We ran HSE06 on the (0 0 1) facet of CoPSe [#61] (16.6 Å thick film) and found that its E$_{vac}$ − E$_{CBM}$ is 4.23 eV.
We ran r2SCAN+D3(BJ) on a sheet of Ca2CdI6 [P-31m] (2 layers) and found that its E$_{vac}$ − E$_{CBM}$ is 3.71 eV.
When the (110) surface of Rb2Co2NiS4 [Fmmm] (4.9 Å film) is calculated with HSE06, the E$_{vac}$ − E$_{CBM}$ is 2.04 eV.
We ran r2SCAN on the (100) surface of CsTiSeS2 [P-1] (21.5 Å film) and found that its E$_{vac}$ − E$_{CBM}$ is 4.12 eV.
We ran PBEsol+D3(BJ) on the (0 0 1) facet of KSbF$_6$ [#225] (13.6 Å thick film) and found that its E$_{vac}$ − E$_{CBM}$ is 4.54 eV.
When a 2D sheet of V$_2$CdCl$_6$ (vanadium cadmium chloride) [#12] (number of layers: 1) is calculated with rVV10 (remark: not the ground state), the E$_{vac}$ − E$_{CBM}$ is 3.91 eV.
We ran r2SCAN on the (001) surface of TlI3 [Pnma] (4.8 Å film) and found that its E$_{vac}$ − E$_{CBM}$ is 4.26 eV.
When the (10-10) surface of 2H-CuAlO2 [P63/mmc] (4.9 Å film) is calculated with PBEsol+U, the E$_{vac}$ − E$_{CBM}$ is 3.38 eV.
When the barytocalcite Ba₀.₅Ca₀.₅CO₃(010) surface (10.4 Å thick layer) is calculated with r2SCAN+D3(BJ)-ATM, the E$_{vac}$ − E$_{CBM}$ is 1.55 eV.
When the (1 0 0) facet of Ag$_2$B$_2$SSe$_3$ [#5] (13.5 Å thick film) is calculated with HSE06, the E$_{vac}$ − E$_{CBM}$ is 3.58 eV.
As measured, AlAs (zincblende, F-43m) has an electron affinity of 3.5 eV (298 K). We ran HSE06@PBE on the (11$\bar{2}$0) facet of WZ AlAs (18.0 Å thick film) and found that its E$_{vac}$ − E$_{CBM}$ is 3.51 eV.
As measured, GeTe (R3m) has an electron affinity of 4.2 eV (2e+20 carriers per cm³, from Al-Al2O3-GeTe junction, tunnelling). We ran rVV10 on a sheet of GeTe [P3m1] (2 layers) (remark: doubtful) and found that its E$_{vac}$ − E$_{CBM}$ is 4.42 eV.
We ran HSE12s on the (10$\bar{1}$0) facet of Cd$_6$S$_2$Se$_3$Te [#157] (12.9 Å thick film) and found that its E$_{vac}$ − E$_{CBM}$ is 4.02 eV.
We ran MS0 on a 2D sheet of MgSn$_4$ZnO$_6$ (magnesium tin zinc oxide) [#8] (number of layers: 1) (remark: doubtful) and found that its E$_{vac}$ − E$_{CBM}$ is 2.64 eV.
We ran LDA on the (1 0 0) facet of Zn$_2$SiO$_4$ [#121] (4.7 Å thick film) and found that its E$_{vac}$ − E$_{CBM}$ is 5.25 eV.
When the (100) surface of Hf2PtSi2 [P4/mbm] (6.3 Å film) is calculated with r2SCAN, the E$_{vac}$ − E$_{CBM}$ is 3.69 eV.
When the (11-20) surface of CsSnSb [P63mc] (9.0 Å film) is calculated with PBEsol, the E$_{vac}$ − E$_{CBM}$ is 2.96 eV.
We ran r2SCAN+rVV10 on the (11-20) surface of GaB3N3P [P3m1] (7.2 Å film) and found that its E$_{vac}$ − E$_{CBM}$ is 3.86 eV.
We ran HISS on the (010) surface of LaTaN2O [Pbcm] (8.4 Å film) and found that its E$_{vac}$ − E$_{CBM}$ is 2.81 eV.
When the (0 0 1) facet of Ca$_2$RhF$_8$ (calcium rhodium fluoride) [#12] (4.2 Å thick film) is calculated with vdW-DF2, the E$_{vac}$ − E$_{CBM}$ is 8.06 eV.
We ran HSE12 on a 2D sheet of CdHgTe$_2$ (cadmium mercury telluride) [#14] (number of layers: 1) and found that its E$_{vac}$ − E$_{CBM}$ is 3.74 eV.
When a 2D sheet of Sb$_4$STe$_5$ [#8] (3-layer stack) is calculated with r2SCAN+D3(BJ) (remark: doubtful), the E$_{vac}$ − E$_{CBM}$ is 4.17 eV.
When the (100) face of MoRbPO₅Cl [P4/nmm] (12.9 Å thick layer) is calculated with LDA, the E$_{vac}$ − E$_{CBM}$ is 4.70 eV.
We ran HISS on the (0 0 1) facet of MgZnSi$_2$O$_6$ [#15] (9.9 Å thick film) and found that its E$_{vac}$ − E$_{CBM}$ is 3.13 eV.
We ran r2SCAN on the (1 0 0) facet of ScTaO$_4$ (scandium tantalum oxide) [#31] (5.9 Å thick film) and found that its E$_{vac}$ − E$_{CBM}$ is 2.51 eV.
When the (1 0 0) facet of Li$_3$NbO$_4$ (lithium niobium oxide) [#139] (8.2 Å thick film) is calculated with PBEsol, the E$_{vac}$ − E$_{CBM}$ is 3.37 eV.
When the (0 0 1) facet of Li$_2$TeS$_3$ [#14] (11.5 Å thick film) is calculated with PBEsol, the E$_{vac}$ − E$_{CBM}$ is 4.48 eV.
We ran PBEsol on the (11$\bar{2}$0) facet of CsSnSbBr$_6$ [#149] (11.2 Å thick film) and found that its E$_{vac}$ − E$_{CBM}$ is 4.07 eV.
When the (0 0 1) facet of CuZrF$_6$ (copper zirconium fluoride) [#12] (4.1 Å thick film) is calculated with r2SCAN+D3(BJ)-ATM, the E$_{vac}$ − E$_{CBM}$ is 7.38 eV.
When the (0 0 1) facet of Y$_5$InSe$_4$ (yttrium indium selenide) [#87] (8.7 Å thick film) is calculated with HSE06 (remark: doubtful), the E$_{vac}$ − E$_{CBM}$ is 2.91 eV.
We ran PBEsol on a (010) thin film of HCdOF (ca. 11 Å thick, in the ordered crystal's own setting) and found that its E$_{vac}$ − E$_{CBM}$ is 4.77 eV.
When the (11$\bar{2}$0) facet of Cd$_4$ZnS$_5$ (cadmium zinc sulfide) [#160] (8.1 Å thick film) is calculated with LDA, the E$_{vac}$ − E$_{CBM}$ is 4.36 eV.